{"formula": "La4GeSb", "case": "film, in (001) orientation,, approximately 9 Å thick, indexed in the ordered unit cell, with P on the outermost Sb sites", "xc": "DFT (LDA)", "calculated band-gap energy [eV]": 0.00}
{"formula": "Al2AsSb", "sg": "R-3m", "xc": "DFT-r2SCAN", "average DOS within approximately ±0.2 eV of the Fermi level [states/eV per atom]": 0.344, "mean Fermi speed [10⁵ m/s]": 8.541, "modulus of rigidity (Hill average) [GPa]": 37.80, "Hill-averaged Young's modulus [GPa]": 97.46, "polycrystalline Poisson's ratio ν (Hill average)": 0.289, "vL (polycrystal) [km s⁻¹]": 5.042}
{"formula": "Nb4N5", "sg": "I4/m", "case": "Hf at the Nb position (Hf_Nb), with 6.25% hafnium", "xc": "mBEEF", "average DOS within approximately ±0.4 eV of the Fermi level [states/eV per atom]": 0.207}
{"formula": "Y5Si3", "sg": "I4/mcm", "case": "neutral Si vacancy (10-fold site), 32-atom cell, Y-rich", "xc": "PET-OMat-S (machine-learned potential)", "formation enthalpy [eV]": 1.12}
{"formula": "La6Co2Pd", "sg": "P-31m", "case": "(11-20) surface, 10.4 Å film", "xc": "HSE12s", "calculated band-gap energy [eV]": 0.00}
{"formula": "Al3Ni5", "sg": "Cmmm", "case": "Pd at the Ni position (Pd_Ni) (next to 6 Al and 6 Ni), substitution level 1/20", "xc": "DFT-r2SCAN", "average DOS within approximately ±0.4 eV of the Fermi level [states/eV per atom]": 0.433}
{"formula": "Co2CuTe4", "sg": "I4_1/amd", "case": "neutral Cu-on-Co antisite (Cu_Co), periodic cell with 28 atoms", "xc": "DFT-r2SCAN", "average outward displacement of the defect's nearest neighbors [Å]": 0.096, "greatest distance moved by any host atom [Å]": 0.106}
{"formula": "Ni2CoMgC", "sg": "P4/mmm", "case": "neutral Co vacancy (V_Co), periodic cell with 30 atoms", "xc": "DFT-PBEsol", "average outward displacement of the defect's nearest neighbors [Å]": -0.072, "greatest distance moved by any host atom [Å]": 0.235}
{"formula": "TiCoGa2", "sg": "Cmcm", "case": "(001) surface, 9.2 Å film", "xc": "MACE-MPA-0 (machine-learned potential)", "surface formation energy [J m⁻²]": 1.71}
{"formula": "Pd6LuNaO8", "sg": "Pm-3", "case": "neutral Pd vacancy (V_Pd), 32-atom cell, chemical potentials of the pure elements", "xc": "MACE-MPA-0 (machine-learned potential)", "formation enthalpy [eV]": 1.23}
{"formula": "MgYAu2", "sg": "P4/mmm", "case": "(110) surface, 4.8 Å film", "xc": "DFT-HSE06", "WF [eV]": 3.44}
{"formula": "β′-MoO3", "sg": "P21/c", "case": "Ni substituting for Mo (site 1 of 2), 1 in 8", "xc": "TASK", "total magnetic moment per cell [μB]": 2, "maximum local spin moment [μB]": 0.915}
{"formula": "Pt2Nb3Zr3", "sg": "R32", "xc": "PET-OMAD-S (machine-learned potential)", "cell volume per atom [Å³ per atom]": 18.1}
{"formula": "RuMoNb3", "sg": "Cmcm", "xc": "DFT-HSE06", "calculated band-gap energy [eV]": 0.00}
{"formula": "RhRu3", "sg": "Imm2", "case": "(100)-oriented surface, 6.7 Å thick film", "xc": "DFT-r2SCAN", "WF [eV]": 4.49}
{"formula": "Zn11Ca", "sg": "I4_1/amd", "case": "neutral Zn vacancy (V_Zn) (site 1 of 3), periodic cell with 24 atoms", "xc": "AM05", "average DOS within approximately ±0.4 eV of the Fermi level [states/eV per atom]": 0.235}
{"formula": "Al2Te5", "sg": "C2/m", "case": "freestanding sheet, N = 2 layers", "xc": "HSE06+D3", "calculated minimum vertical band gap [eV]": 1.925}
{"formula": "In4Ni2MgCa", "sg": "Amm2", "case": "Zr at the Ca position (Zr_Ca), substitution level 1/4", "xc": "DFT-r2SCAN", "substitutional energy [eV]": 0.43}
{"formula": "Ga4Co2Zr3", "sg": "P-6", "case": "Ir at the Co position (Ir_Co) (next to 3 Ga and 6 Zr), substitution level 1/6", "xc": "DFT (LDA)", "remark": "doubtful: it includes the strain energy of another functional's geometry", "substitutional energy [eV]": -0.56}
{"formula": "AgGaSTe", "sg": "I212121", "xc": "r2SCAN+SOC", "formation energy per atom [eV per atom]": -0.46}
{"formula": "Ca4IrO6", "sg": "R-3c", "case": "Mo substituting for Ir, 1 in 4", "xc": "DFT-PBEsol", "substitutional energy [eV]": -4.08}
{"formula": "PtRuTa2", "sg": "I4/mmm", "case": "(100)-oriented surface, 6.1 Å thick film", "xc": "HISS+SOC", "remark": "doubtful: it includes the strain energy of another functional's geometry", "surface formation energy [J m⁻²]": 3.24}
{"formula": "Y5Te", "sg": "P4/mmm", "xc": "r2SCAN+D3(BJ)", "calculated band-gap energy [eV]": 0.00}
{"formula": "zincblende ZnS", "case": "Pt at the Zn position (Pt_Zn), substitution level 1/16", "xc": "DFT-HSE06", "remark": "doubtful: it includes the strain energy of another functional's geometry", "substitutional energy [eV]": 3.34}
{"formula": "YB2C", "sg": "Pbam", "case": "(010)-oriented surface, 6.8 Å thick film", "xc": "DFT-r2SCAN", "mean NN distance [Å]": 1.773, "film thickness (nucleus to nucleus) [Å]": 5.943, "shortest interatomic distance d_min [Å]": 1.447}
{"formula": "AlIn5P4As2", "sg": "Pm", "case": "neutral P-on-As antisite (P_As) (next to 2 Al and 2 In), 24-atom cell, chemical potentials of the pure elements", "xc": "DFT-r2SCAN", "formation enthalpy [eV]": -0.03}
{"formula": "MgBaSi", "sg": "Pnma", "case": "Cu at the Mg position (Cu_Mg), substitution level 1/8", "xc": "DFT-PBEsol", "cell length a [Å]": 8.092, "cell parameter along the b axis [Å]": 4.677, "lattice parameter c [Å]": 8.395, "average distance from the dopant site to its 4 nearest neighbors [Å]": 2.635, "change in average atomic volume [%]": -0.803}
{"formula": "Cr2W", "sg": "P6_3/mmc", "case": "(10-10)-oriented surface, 4.1 Å thick film", "xc": "DFT-PBEsol", "average DOS within approximately ±0.2 eV of the Fermi level [states/eV per atom]": 1.403}
{"formula": "Pt2La2SbP", "sg": "P3m1", "case": "(11-20)-oriented surface, 6.6 Å thick film", "xc": "DFT-HSE06", "calculated band-gap energy [eV]": 0.37}
{"formula": "Ti3Hf2C2N3", "sg": "R-3m", "case": "W substituting for Hf, 1 in 8", "xc": "DFT-r2SCAN", "remark": "doubtful", "substitutional energy [eV]": 2.78}
{"formula": "In5AgMg4", "sg": "P4/mmm", "case": "neutral In vacancy (V_In) (site 3 of 3), periodic cell with 40 atoms", "xc": "r2SCAN+D3(BJ)-ATM", "average DOS within approximately ±0.4 eV of the Fermi level [states/eV per atom]": 0.372}
{"formula": "Sn3Zr5P", "sg": "P6_3/mcm", "case": "As at the P position (As_P), substitution level 1/4", "xc": "DFT-PBEsol", "average DOS within approximately ±0.4 eV of the Fermi level [states/eV per atom]": 0.506}